Computed values

We ran r2SCAN meta-GGA on hexagonal Al$_7$C$_3$N$_3$ [P6$_3$mc] and found that its crystal density is 3.09 g/cm3, its E$_{compound}$ − E$_{competing}$ phases is 71 meV/atom and its energy of cohesion is 5.60 eV per atom. Measurements on it find a density of 3.046 g/cm³.
We ran HSE06 hybrid DFT on triclinic Ca$_3$V$_{12}$O$_{29}$(BO$_3$) [P1] and found that its crystal density is 3.42 g/cm3 and its E$_{compound}$ − E$_{competing}$ phases is 47 meV/atom.
We ran r2SCAN+rVV10 on orthorhombic Na$_4$PtO$_2$(OH)$_2$ [Cmmm] and found that its crystal density is 4.31 g/cm3 and its energy of cohesion is 3.73 eV per atom.
We ran r2SCAN+U on monoclinic gallium vanadium fluoride GaVF$_5$ [C2/c] and found that its crystal density is 4.17 g/cm3 and its E$_{compound}$ − E$_{competing}$ phases is 43 meV/atom.